{"compound": "orthorhombic vanadia", "space_group": "Pmmn, no. 59", "system": "(100)-oriented surface, t_film = 8.8 Å", "method": "HSEsol", "ionization potential [eV]": 8.34}